formula & space group & theory & result \\
\hline
Ta3W6NbMo2 & Immm & LDA (VWN) & density of electronic states g(E) within roughly 0.4 eV on either side of the Fermi level 0.488 states/eV per atom \\
CuTaTiV & Ama2 & DFT-PBEsol & density of electronic states g(E) within roughly 0.4 eV on either side of the Fermi level 1.059 states/eV per atom; maximum zone-centre vibrational frequency of the computational cell 351.2 cm^-1; energy relative to the composition-weighted average of Ti2VCu and Ta2VCu in their P42/mmc forms -24.26 meV atom⁻¹ \\
CuAl2O4 & Fd-3m & SOGGA & density of electronic states g(E) within roughly 0.4 eV on either side of the Fermi level 0.484 states/eV per atom; spin polarization around the Fermi energy -69.48 %; largest local magnetic moment (spin contribution) 0.638 μB \\
AuCIrY2 & P4/mmm & vdW-DF-cx & density of electronic states g(E) within roughly 0.4 eV on either side of the Fermi level 0.368 states/eV per atom \\